r2SCAN+U+rVV10 gives Mn13Ge2I24 [P-3, no. 147] a cell volume per atom of 33 Å3/atom. PBE0 predicts that Li47TcO23N [Pm] has a cell volume per atom of 8 Å3/atom. DFT-r2SCAN predicts that intermetallic Ti2Mo6Al [P-3m1, no. 164] has a cell volume per atom of 16 Å3/atom. r2SCAN+rVV10 predicts that intermetallic BaRhIn [P21/c, no. 14] has a cell volume per atom of 29 Å3/atom.